According to HSE06, a Cl–vacancy defect pair (Cl_O–V_O) in Cu₂O (dicopper oxide) (Pn-3m, no. 224) (lowest-energy structure taken separately for each charge) (remark: not checked against measurements) has a V_rel (q = 0) of -7.3 Å^3.
According to HSE06, a S–O defect pair (S_O–Oᵢ) in m-hafnium dioxide (lowest-energy structure taken separately for each charge) (remark: not checked against measurements) has a relaxation volume (charge state -2, electron reservoir at the VBM) of 8.5 Å^3, a ΔV_rel (q = -2, E_F = E_C) of 8.4 Å^3, a change in formation energy per unit tensile biaxial strain in the (001) plane for charge state -2 with the Fermi level at the valence band maximum of -222 meV/% and a rate of change of formation energy with axial tensile strain, stress applied along [100] only, charge -2, electron chemical potential at the valence band maximum of -65 meV/%.
At the r²SCAN level, a F–Hf defect pair (F_O–Hf_Y) in cubic yttrium(III) oxide (Ia-3, no. 206) (lowest-energy structure taken separately for each charge) (remark: not checked against measurements) shows a relaxation volume (charge state -1, electron reservoir at the VBM) of 2.8 Å^3 and a ΔV_rel (q = -1, E_F = E_C) of -1.6 Å^3.
At the DD-r2SCAN level, a Be–P defect pair (Be_Si–P_Si) in 4H-carborundum (P6₃mc, no. 186) (lowest-energy structure taken separately for each charge) (remark: not checked against measurements) shows a relaxation volume (charge state -1, electron reservoir at the VBM) of -3.4 Å^3, a ΔV_rel (q = -1, E_F = E_C) of -3.9 Å^3, a change in formation energy per unit tensile biaxial strain in the (001) plane for charge state -1 with the Fermi level at the valence band maximum of 129 meV/%, a dE_f/dε for uniaxial stress ∥ [100] (ε > 0 in tension, q = -1, E_F = E_VBM, min. over orientations) of 48 meV/% and a max. dE_f/dε over orientations (uniaxial stress ∥ [100], tensile ε > 0, q = -1, E_F = E_VBM) of 53 meV/%.
According to r²SCAN, the defect formed when N substituted on the Al site rearranges in Al-Ir compound Al₃Ir (P6₃/mmc, no. 194) (originally at the Al site of Wyckoff position 2b) (remark: the lattice has imaginary phonons in one or more functionals; a host atom left its site as it relaxed; may depend on the cell's size) has a relaxation volume in a 192-site supercell of 4.6 Å^3, a nearest defect atom–Al distance of 1.88 Å, a distance between the N defect atom and the centre of its original site of 1.87 Å and a Q_Bader(N), defect atom of -2.54 e.
According to HSE06, a Ga–Ti defect pair (Ga_Hf–Ti_Hf) in HfZrO₄ (hafnium zirconate) (Pc, no. 7) (ordered phase of the alloy, minimum-energy defect configuration at each q) (remark: not checked against measurements) has a relaxation volume (charge state -1, electron reservoir at the VBM) of -1.8 Å^3, a ΔV_rel (q = -1, E_F = E_C) of -3.6 Å^3, a change in formation energy per unit tensile biaxial strain in the (001) plane for charge state -1 with the Fermi level at the valence band maximum of 6 meV/% and a rate of change of formation energy with axial tensile strain, stress applied along [100] only, charge -1, electron chemical potential at the valence band maximum of -30 meV/%.
According to r²SCAN, the B interstitial (Bᵢ) in zinc-blende ZnS (F-43m, no. 216) (most stable configuration on the diffusion path) (remark: a rival form or path lies close; not checked against measurements) has a relaxation volume (charge state +3, electron reservoir at the VBM) of 39.9 Å^3 and a ΔV_rel (q = +3, E_F = E_C) of 68.0 Å^3.
According to PBEsol, the Pd interstitial (Pdᵢ) in CuAu-I ordered InGaAs₂ (ordered alloy, lowest-energy configuration along the migration path) (remark: a rival form or path lies close; not checked against measurements) has a V_rel (q = 0) of 6.5 Å^3.
According to DD-r2SCAN, a Sn–vacancy defect pair (Sn_C–V_C) in cubic diamond (carbon) (lowest-energy structure taken separately for each charge) has a relaxation volume (charge state -1, electron reservoir at the VBM) of 10.8 Å^3, a ΔV_rel (q = -1, E_F = E_C) of 9.9 Å^3, a lower bound over defect orientations of the formation energy change per unit tensile biaxial strain in the (001) plane, charge -1, Fermi level at VBM of -593 meV/%, a maximum dE_f/dε over defect orientations for biaxial tensile strain in the (001) plane, q = -1, E_F at the VBM of -549 meV/%, a dE_f/dε for uniaxial stress ∥ [110] (ε > 0 in tension, q = -1, E_F = E_VBM, min. over orientations) of -468 meV/% and a max. dE_f/dε over orientations (uniaxial stress ∥ [110], tensile ε > 0, q = -1, E_F = E_VBM) of -119 meV/%.
According to r²SCAN, N on O's site next to Sr on Zr's site in monoclinic ZrO2 (P21/c) (in its lowest form at each charge) (remark: not checked against measurements) has a relaxation volume (charge state +3, electron reservoir at the VBM) of 13.7 Å^3, a ΔV_rel (q = +3, E_F = E_C) of 14.1 Å^3, a change in formation energy per unit tensile biaxial strain in the (001) plane for charge state +3 with the Fermi level at the valence band maximum of -203 meV/% and a rate of change of formation energy with axial tensile strain, stress applied along [100] only, charge +3, electron chemical potential at the valence band maximum of -41 meV/%.
At the HSE06 level, a Ca–Ge defect pair (Ca_Al–Ge_Al) in AlN (aluminium nitride) (lowest-energy structure taken separately for each charge) (remark: the pair may not be bound; not checked against measurements) shows a relaxation volume (charge state -2, electron reservoir at the VBM) of 21.9 Å^3, a ΔV_rel (q = -2, E_F = E_C) of 8.0 Å^3, a change in formation energy per unit tensile biaxial strain in the (001) plane for charge state -2 with the Fermi level at the valence band maximum of -546 meV/%, a dE_f/dε for uniaxial stress ∥ [100] (ε > 0 in tension, q = -2, E_F = E_VBM, min. over orientations) of -203 meV/% and a max. dE_f/dε over orientations (uniaxial stress ∥ [100], tensile ε > 0, q = -2, E_F = E_VBM) of -188 meV/%.
At the PBEsol level, an Y–vacancy defect pair (Y_B–V_B) in zinc-blende boron nitride (most stable configuration on the diffusion path) (remark: not checked against measurements) shows a relaxation volume (charge state -3, electron reservoir at the VBM) of 19.6 Å^3 and a ΔV_rel (q = -3, E_F = E_C) of 18.3 Å^3.
At the PBEsol level, the Br interstitial (Brᵢ) in rutile germanium oxide (most stable configuration on the diffusion path) (remark: not checked against measurements) shows a relaxation volume (charge state +1, electron reservoir at the VBM) of 25.6 Å^3 and a ΔV_rel (q = +1, E_F = E_C) of 33.8 Å^3.
According to HSE06, Zr on Al's site next to interstitial H in alpha-Al2O3 (R-3c) (in its lowest form at each charge) (remark: the pair may not be bound; not checked against measurements) has a relaxation volume (charge state +2, electron reservoir at the VBM) of 16.7 Å^3, a ΔV_rel (q = +2, E_F = E_C) of 33.1 Å^3, a change in formation energy per unit tensile biaxial strain in the (001) plane for charge state +2 with the Fermi level at the valence band maximum of -152 meV/%, a dE_f/dε for uniaxial stress ∥ [100] (ε > 0 in tension, q = +2, E_F = E_VBM, min. over orientations) of -80 meV/% and a max. dE_f/dε over orientations (uniaxial stress ∥ [100], tensile ε > 0, q = +2, E_F = E_VBM) of -6 meV/%.
At the r²SCAN level, the C interstitial (Cᵢ) in c-boron monoarsenide (most stable configuration on the diffusion path) (remark: not checked against measurements) shows a V_rel (q = 0) of 12.9 Å^3.
According to r²SCAN, Ni substituting for In (Ni_In) in InP (indium(III) phosphide) (lowest-energy structure taken separately for each charge) has a V_rel (q = 0) of -20.5 Å^3, a slope of the defect formation energy versus biaxial strain in the (001) plane (tensile positive) for charge state 0 of 79 meV/% and a strain derivative of the defect formation energy under uniaxial tension along [110], charge state 0 of 39 meV/%.
At the r²SCAN level, the B–vacancy complex in V (vanadium metal) (Im-3m, no. 229) (B at a site neighboring 14 V) (remark: run without spin, though r2SCAN would give the crystal moments; rough, from a coarse k-mesh) shows a relaxation volume of -8.0 Å^3.
According to DD-r2SCAN, the F interstitial (Fᵢ) in wurtzite beryllia (P6₃mc, no. 186) (most stable configuration on the diffusion path) (remark: a rival form or path lies close; not checked against measurements) has a relaxation volume (charge state +1, electron reservoir at the VBM) of 12.2 Å^3 and a ΔV_rel (q = +1, E_F = E_C) of 20.3 Å^3.
At the r²SCAN level, a F–Zr defect pair (F_O–Zr_Sc) in cubic scandium(III) oxide (lowest-energy structure taken separately for each charge) (remark: not checked against measurements) shows a relaxation volume (charge state -1, electron reservoir at the VBM) of 9.8 Å^3 and a ΔV_rel (q = -1, E_F = E_C) of 8.5 Å^3.
According to r²SCAN, helium trapped by the silicon vacancy in CoSi₂ (cobalt disilicide) (Fm-3m, no. 225) (He coordinated by 7 Si and 6 Co) (remark: rough, from a coarse k-mesh) has a relaxation volume of -0.6 Å^3.
According to HSE06, a S–Cl defect pair (S_Si–Clᵢ) in Si (elemental silicon) (lowest-energy structure taken separately for each charge) has a relaxation volume (charge state +1, electron reservoir at the VBM) of 17.4 Å^3, a ΔV_rel (q = +1, E_F = E_C) of 14.5 Å^3, a lower bound over defect orientations of the formation energy change per unit tensile biaxial strain in the (001) plane, charge +1, Fermi level at VBM of -146 meV/%, a maximum dE_f/dε over defect orientations for biaxial tensile strain in the (001) plane, q = +1, E_F at the VBM of -127 meV/%, a dE_f/dε for uniaxial stress ∥ [110] (ε > 0 in tension, q = +1, E_F = E_VBM, min. over orientations) of -185 meV/% and a max. dE_f/dε over orientations (uniaxial stress ∥ [110], tensile ε > 0, q = +1, E_F = E_VBM) of 49 meV/%.
According to HSE06, a S–S defect pair (S_O–S_O) in α-quartz silicon dioxide (lowest-energy structure taken separately for each charge) (remark: not checked against measurements) has a relaxation volume (charge state +1, electron reservoir at the VBM) of 26.5 Å^3 and a ΔV_rel (q = +1, E_F = E_C) of 43.3 Å^3.
According to r²SCAN, Ar migration by the interstitial mechanism in RhAl (Pm-3m) (at the highest saddle for diffusion in three dimensions, Ar next to 4 Al and 2 Rh) (remark: rough, from a coarse k-mesh) has a relaxation volume of 30.9 Å^3.
According to r²SCAN, a F–vacancy defect pair (F_O–V_O) in A-type lanthanum(III) oxide (lowest-energy structure taken separately for each charge) (remark: the spin is unsure; not checked against measurements) has a relaxation volume (charge state -3, electron reservoir at the VBM) of 11.1 Å^3 and a ΔV_rel (q = -3, E_F = E_C) of 10.2 Å^3.